Simulation summary

An In atom (bonded to 5 O; 3.39 Å from the defect) at an O vacancy holding two H (charge +2; as one H on metal and a hydroxyl; the missing O was bonded to 2 Ga and 2 Zn; nearest metals Ga at 1.8 Å, Ga at 1.9 Å, Zn at 2.6 Å, Zn at 3.4 Å and Zn at 3.6 Å) in amorphous InGaZnO4 with a low mass density of 5.24 g cm⁻³ was studied in LAK on r²SCAN geometries (remark: such values missed their lab check, which had only other elements; a learned potential made the glass; includes a lasting rearrangement of the glass), where its quadrupole coupling C_Q of ¹¹⁵In equals -244 MHz.